* a single Sn adatom at an A step (with a square microfacet) of Zn(0001): DFT-PBEsol (remark: the same calculation in r2SCAN+rVV10 missed its lab check on barriers) step-edge diffusion barrier (hopping along the step's foot) 0.246 eV, step-descent barrier by hopping, from the upper step edge 0.570 eV, descent saddle-point energy for the exchange mechanism, relative to the upper-edge adsorption site 0.002 eV